{"compound": "NbW2SnS8", "space_group": "P-6m2", "system": "P substituting for S (site 2 of 4), 1 in 24", "method": "PET-MAD-S 1.6 (machine-learned potential)", "remark": "doubtful: it includes the strain energy of another functional's geometry", "substitution energy [eV]": 1.87}
{"compound": "PbTe", "space_group": "Fm-3m", "system": "Bi substituting for Te, 1 in 16", "method": "PET-MAD-S 1.6 (machine-learned potential)", "substitution energy [eV]": 1.27}
{"compound": "ZnTiO3", "space_group": "No. 2", "system": "In-on-Zn substitution, 1 of 6 replaced", "method": "PBEsol", "substitution energy [eV]": 1.05}
{"compound": "InScZnO4", "space_group": "No. 160", "system": "Ge-on-In substitution, 1 of 4 replaced", "method": "PBEsol", "remark": "doubtful", "substitution energy [eV]": 1.53}
{"compound": "alpha-cristobalite SiO2", "space_group": "P41212", "system": "Ga substituting for Si, 1 in 8", "method": "PBE", "substitution energy [eV]": 5.65}
{"compound": "HfZr3CN3", "space_group": "No. 156", "system": "P-on-C substitution, 1 of 4 replaced", "method": "PBEsol", "substitution energy [eV]": 0.92}
{"compound": "WMoCuAl5", "space_group": "No. 123", "system": "Co-on-W substitution, 1 of 4 replaced", "method": "PBE", "remark": "doubtful: it includes the strain energy of another functional's geometry", "substitution energy [eV]": -0.07}
{"compound": "Cu3HgC", "space_group": "No. 166", "system": "Pb-on-Hg substitution, 1 of 7 replaced", "method": "PBE", "substitution energy [eV]": 0.31}
{"compound": "M'-YTaO4", "system": "Hf-on-Ta substitution, 1 of 4 replaced", "method": "PBE", "remark": "doubtful: it includes the strain energy of another functional's geometry", "substitution energy [eV]": 1.07}
{"compound": "BiSbSeTe2", "system": "Si substituting for Sb in a sheet, 1 in 4", "method": "BLYP+D3", "remark": "doubtful: it includes the strain energy of another functional's geometry", "substitution energy [eV]": 1.25}
{"compound": "Mg2Zn3O5", "space_group": "No. 8", "system": "Ag-on-Zn substitution (site 3 of 3), 1 of 9 replaced", "method": "PBEsol", "remark": "doubtful: it relaxed to a cell whose proportions differ from the given one's by over 8%", "substitution energy [eV]": 3.85}
{"compound": "Pb2Sn4S3Se3", "space_group": "No. 6", "system": "Cl-on-Se substitution (site 1 of 3), 1 of 6 replaced", "method": "PBE", "remark": "doubtful: it includes the strain energy of another functional's geometry", "substitution energy [eV]": -0.09}
{"compound": "TiN", "system": "Bi-on-Ti substitution, 1 of 16 replaced", "method": "PBEsol", "remark": "doubtful: it includes the strain energy of another functional's geometry", "substitution energy [eV]": 9.11}
{"compound": "SnSi5C6", "space_group": "No. 156", "system": "N-on-C substitution (site 2 of 6), 1 of 24 replaced", "method": "MACE-MPA-0+D3(BJ) (machine-learned potential)", "substitution energy [eV]": -1.20}
{"compound": "CrTaO4", "space_group": "No. 65", "system": "W-on-Ta substitution, 1 of 4 replaced", "method": "PBEsol", "substitution energy [eV]": 2.69}
{"compound": "Cd2HgZn2S5", "space_group": "No. 160", "system": "Ag-on-Zn substitution (site 2 of 2), 1 of 8 replaced", "method": "r²SCAN+D3(BJ)", "remark": "doubtful: it includes the strain energy of another functional's geometry", "substitution energy [eV]": 2.41}
{"compound": "Au4SnBi", "space_group": "No. 146", "system": "In-on-Bi substitution, 1 of 4 replaced", "method": "PBE", "substitution energy [eV]": -0.19}
{"compound": "MnNiP", "space_group": "No. 189", "system": "C-on-P substitution (next to 6 Mn and 3 Ni), 1 of 9 replaced", "method": "r²SCAN+rVV10", "remark": "doubtful: it includes the strain energy of another functional's geometry", "substitution energy [eV]": 2.76}
{"compound": "K3Ta2NbO9", "space_group": "No. 123", "system": "Cl-on-O substitution (site 2 of 4), 1 of 36 replaced", "method": "PBEsol", "substitution energy [eV]": 3.03}
{"compound": "Mg5ZnO6", "space_group": "Cmmm", "system": "Bi substituting for Mg (site 2 of 3), 1 in 10", "method": "PBEsol", "substitution energy [eV]": 7.70}
{"compound": "LiCd", "space_group": "No. 227", "system": "Mn-on-Li substitution, 1 of 16 replaced", "method": "MACE-MPA-0 (machine-learned potential)", "substitution energy [eV]": 1.31}
{"compound": "Ba2ZrTiO6", "space_group": "No. 225", "system": "Pb-on-Ba substitution, 1 of 8 replaced", "method": "PET-OMat-S (machine-learned potential)", "substitution energy [eV]": 4.04}
{"compound": "CGeSi6", "space_group": "No. 156", "system": "Al-on-Ge substitution, 1 of 4 replaced", "method": "SevenNet-l3i5 (machine-learned potential)", "substitution energy [eV]": 0.30}
{"compound": "Ga7AsSb6", "space_group": "No. 8", "system": "S-on-Sb substitution (site 3 of 6), 1 of 18 replaced", "method": "r2SCAN", "substitution energy [eV]": 0.12}
{"compound": "SrTiO3", "space_group": "No. 127", "system": "Cl-on-O substitution (site 2 of 2), 1 of 18 replaced", "method": "vdW-DF-C09", "remark": "doubtful: it includes the strain energy of another functional's geometry", "substitution energy [eV]": 3.68}
{"compound": "WIr3O8", "space_group": "Immm", "system": "Ta substituting for Ir (site 1 of 2), 1 in 6", "method": "BLYP", "substitution energy [eV]": -6.01}
{"compound": "SiGe", "space_group": "I212121", "system": "Bi substituting for Si (site 2 of 2), 1 in 16", "method": "WC", "remark": "doubtful: it includes the strain energy of another functional's geometry", "substitution energy [eV]": 1.48}
{"compound": "Cu2InAlO4", "space_group": "No. 166", "system": "Ge-on-Al substitution, 1 of 4 replaced", "method": "PBEsol", "substitution energy [eV]": 4.45}
{"compound": "MgSn4GeO6", "space_group": "Pmm2", "system": "F substituting for O (next to 2 Mg), 1 in 12", "method": "SevenNet-0 (machine-learned potential)", "remark": "doubtful: it includes the strain energy of another functional's geometry", "substitution energy [eV]": -1.19}
{"compound": "Si4C3Ge", "space_group": "No. 38", "system": "Ga-on-Si substitution (next to 4 C), 1 of 16 replaced", "method": "PBEsol", "substitution energy [eV]": -0.47}
{"compound": "PbCdSSe", "space_group": "No. 160", "system": "In-on-Pb substitution, 1 of 7 replaced", "method": "MACE-MPA-0 (machine-learned potential)", "substitution energy [eV]": 0.14}
{"compound": "TiPBr", "space_group": "P3m1", "system": "Si substituting for P, 1 in 9", "method": "LDA", "remark": "doubtful: it includes the strain energy of another functional's geometry", "substitution energy [eV]": 2.11}